formula & symmetry & system & functional & remark & result \\
\hline
Bi segregated at the Σ9 (221)[1$\bar{1}$0] symmetric tilt grain boundary in fcc Al & - & on an Al site at a distance of 0.6 Å from the grain boundary plane, 1 solute atom per 0.96 nm² of boundary & DFT-r2SCAN & this method missed its lab check & segregation energy from a substitutional site in bulk Al (negative if bound) -0.75 eV \\
In replacing a host Li atom at the 180° domain wall lying in the (11$\bar{2}$0) plane of ferroelectric LiNbO$_{3}$ (R3c) & - & on the Y wall with the defect in charge state +2 at (0.25, 0.25, 0.25) of the paraelectric parent's rhombohedral cell, one defect every 82 Å² of wall & HSE06 on r²SCAN+rVV10 geometries & not checked against measurements; uncorrected for its images' field, which can attract the wall & barrier for the wall to step through the defect (easier direction) 0.412 eV; barrier for the wall to step through the defect (harder direction) 0.433 eV; highest overall climb for the wall to pass the defect (easier direction) 0.543 eV; highest overall climb for the wall to pass the defect (harder direction) 0.548 eV \\
4H-SiC & - & Si-on-C antisite defect neighboring H at an interstitial site, 4H polytype, charge 0, spin 1/2, on the hexagonal site of C, about Cs symmetry, nucleus: Si with 1 H at 1.66 Å and 4 Si at 2.15 to 2.19 Å, part of the defect, 1.66 Å from the atom with the most spin & r²SCAN on HSE06 geometries & this charge is never the stable one & net spin on the atom (in its Voronoi cell) 0.124 electrons \\
reaction between H$_{2}$SO$_{4}$ and In(OH)$_{2}$(AsH$_{2}$)(H$_{2}$O) in aqueous solution giving S(O)$_{2}$(OH)(OIn(OH)$_{2}$(H$_{2}$O)) and AsH$_{3}$ & - & purely implicit solvation in pure water, undissociated molecules at 1 M & r²SCAN-D4/SMD//B3LYP-D4 & checked against only a few measurements & Gibbs energy of reaction at 25 °C -42.7 kJ/mol \\
body-centered cubic Nb & - & - & DFT-r2SCAN & not checked against measurements & Fermi surface area summed over both spins 77.2 Å⁻²; mean Fermi velocity 6.95 ×10⁵ m/s; density of states at the Fermi level 1.40 states/(eV atom) \\
*SiClN(C(CH$_{3}$)(NCH$_{3}$))(CH$_{3}$) → *SiN(C(CH$_{3}$)(NCH$_{3}$))(CH$_{3}$) + *Cl on NiSi(111) (Ni/Si-term.) & - & - & harmonic transition-state theory on RPBE//rev-vdW-DF2 & the surface itself rearranges & log10 of the forward rate constant in s⁻¹ (200 °C) 13.0; log10 of the forward rate constant in s⁻¹ (300 °C) 13.1; log10 of the forward rate constant in s⁻¹ (400 °C) 13.1; log10 of the backward rate constant in s⁻¹ (300 °C, per site at unit coverages) 0.6 \\
beta-Ga$_{2}$O$_{3}$ & - & C incorporated on the O sublattice, oxygen site having 3 gallium neighbours, mean distance 1.87 Å, excess of spin-up over spin-down worth 0 μB at charge +2 and 1 μB at charge +1, charge +2 relaxed to a metastable form & DFT-r2SCAN & one charge is never the lowest (negative U); a lower electronic state was found; the host also self-traps holes; such barriers missed their lab check, and real ones can be far lower & classical capture barrier from the configuration-coordinate curves (hole capture at charge +1) 0.11 eV; Marcus capture barrier (hole capture at charge +1) 0.12 eV \\
amorphous SiO2 with 4.1 OH per nm² & - & reaction [C6H14Si]H* + RuO4 → [C6H14Si]ORuO2(OH)* at a full inhibitor layer of butyl(dimethylamino)dimethylsilane (bound by SiMe2(nBu)(NMe2) + H* → SiC6H15* + C2H7N; 2.1 per nm²), 1.45 nm² cell, gas at 10 Pa & transition-state theory on r²SCAN+rVV10 & not checked against measurements; one patch of a glass that a learned potential made; the product can fall back, so it assumes a further step that takes 1 s; the slab has a lower form; with estimated vibrations & log10 of the net rate per site in s⁻¹, ignoring competing reactions (150 °C) -4.1; log10 of the net rate per site in s⁻¹, ignoring competing reactions (250 °C) -3.1; log10 of the net rate per site in s⁻¹, ignoring competing reactions (350 °C) -3.1 \\
non-crystalline In–Ga–Zn oxide with [In]:[Ga]:[Zn] = 1:1:4 & - & Zn atom (bonded to 4 O at 1.97 to 2.00 Å), defect-free, melt-quenched sample 4 & LAK on r²SCAN geometries & such values missed their lab check; a learned potential made the glass & quadrupole coupling C_Q of ⁶⁷Zn 23.0 MHz \\
amorphous In2O3 & - & O atom (bonded to 4 In; 3.59 Å from the defect) at an O vacancy holding one H (charge -1; as H on metal; the missing O was bonded to 3 In; nearest metals In at 1.4 Å, In at 1.9 Å, In at 2.3 Å, In at 3.1 Å and In at 3.8 Å) & DFT-r2SCAN & such values missed their lab check; a learned potential made the glass; metals trap two of the electrons, and in HSE06 such forms are almost never as stable as charge +1 & quadrupole coupling C_Q of ¹⁷O 2.49 MHz; field-gradient asymmetry η 0.09 \\
B2 NiAl & Pm-3m & vanadium (V, which isn't a vacancy) on Al's site & DFT-r2SCAN & not checked against measurements & isotropic principal value of the elastic dipole (positive if it expands the crystal) 1.1 eV \\
beta-Si$_{3}$N$_{4}$ (0001) (clean surface) & - & C atom (in CH3O; bonded to 3 H and O) of reacted MeOH (split into CH3O (on Si) and H (on N)), 0.67 nm⁻² coverage & r²SCAN on r²SCAN+rVV10 geometries & the surface is metastable, as it has a lower form; other products may be lower & Bader charge of C (ground state) 0.44 e; Bader charge of C (with the core hole, counting its charge) -0.53 e; adsorbate's gain of Bader electrons with the core hole (which overstates the charge transfer) 0.14 \\
ordered Sc$_{0.125}$Al$_{0.875}$N & No. 8 & Ba incorporated on the Sc sublattice, atomically ordered alloy & DD-RSH-CAM & a further charge may be stable; this method missed its lab check & highest stable charge 2 e; lowest stable charge -1 e \\
CH3C(C)CC(CH2)CH2 adsorbed on Ru(10-15) & - & - & rev-vdW-DF2 & - & net Bader charge on the adsorbate -1.21 e; work function change on adsorption (one adsorbate per 1.35 nm²) -0.48 eV; highest harmonic wavenumber of the adsorbate 3043 cm-1 \\
a-Al$_{2}$O$_{3}$ with an OH site density of 7.2 sites/nm² & - & reaction PCl3 → PCl2* + Cl*, 1.11 nm² periodic slab, gas held at 10 Pa & transition-state theory on rev-vdW-DF2//r²SCAN+rVV10 & this method missed its lab check on sticking probabilities; a lower path may exist; includes a surface proton's move; one patch of a glass that a learned potential made; other bonds change too; the product can fall back, so it assumes a further step that takes 1 s; the slab has a lower form; with estimated vibrations & log10 of the net rate per site in s⁻¹, ignoring competing reactions (150 °C) -5.5; log10 of the net rate per site in s⁻¹, ignoring competing reactions (250 °C) -4.9; log10 of the net rate per site in s⁻¹, ignoring competing reactions (350 °C) -5.9; log10 of the net rate per site in s⁻¹, ignoring competing reactions (450 °C) -6.8 \\
adlayer of NO on the Al termination of RuAl(100) & - & surface cell area 1.07 nm² & rev-vdW-DF2 & not checked against measurements; the surface itself rearranges; at best metastable in rev-vdW-DF2 & mean adsorption energy per adsorbate (negative if bound) (9.3 per nm²) -2.92 eV; mean adsorption energy per adsorbate (negative if bound) (10.2 per nm²) -2.73 eV; mean adsorption energy per adsorbate (negative if bound) (11.2 per nm²) -2.55 eV \\
adsorbed CH$_{3}$CH$_{2}$CH on Si-terminated C54-TiSi$_{2}$(111) & - & - & RPBE//rev-vdW-DF2 & the same calculation in rev-vdW-DF2 missed its lab check & formation energy (against CH4(g) and H2(g)) 2.98 eV \\
an extra H atom in amorphous Ru50Ta50 & - & in one cell, at the highest saddle of the easiest endless path, with nearby atoms Ta 1.83, Ta 1.85, Ta 1.88 Å away & DFT-r2SCAN & a learned potential made the glass & Bader charge of H -0.61 e; rough partial volume of H 2.7 Å³; largest displacement of a host atom (one of Ta) 0.11 Å \\
amorphous In-Ga-Zn oxide (In:Ga:Zn = 2:1:1) & - & In atom (bonded to 5 O at 2.06 to 2.33 Å), defect-free, quenched sample 1 & HSE06 on r²SCAN geometries & such values missed their lab check, which had only other elements; a learned potential made the glass & quadrupole coupling C_Q of ¹¹⁵In -319 MHz \\
the gas-phase dissociative ionization e⁻ + MoPhCl5 → MoPhCl4⁺ (rearranged) + Cl + 2 e⁻ & - & - & ωB97M-V//ωB97X-D3(BJ) & not checked against measurements & thermochemical threshold energy at 0 K 8.52 eV \\
an isolated pair of neutral F and Sc atoms & - & lowest electronic state found, spin-unrestricted & scalar-relativistic PBE0 & unlike r2SCAN's & net number of unpaired spins (1 Å apart) 0.00 \\
a-HfO$_{2}$ terminated by OH at an areal density of 6.7 nm⁻² & - & band of the O-H stretch of OH bonded to two Hf (the 2nd highest in wavenumber of 3 such; 2 modes per cell), cell area 1.2 nm² & DFT-PBEsol & one small patch, and a learned potential made the glass & mean length of the stretching bonds 0.972 Å \\
gaseous OsBr⁻ & - & quintet, anion of: osmium monobromide & r²SCAN-D4//ωB97X-D3(BJ) & the triplet is spin-contaminated, so the true gap may differ much & electronic energy of the triplet relative to the quintet 0.64 eV \\
wurtzite AlN & P63mc & Re on Al's site, in its lowest form at each charge & DFT-r2SCAN & not checked against measurements & lowest principal value of the elastic dipole (positive if it expands the crystal) (charge 0) 0.9 eV; middle principal value of the elastic dipole (positive if it expands the crystal) (charge 0) 8.3 eV; highest principal value of the elastic dipole (positive if it expands the crystal) (charge 0) 8.3 eV \\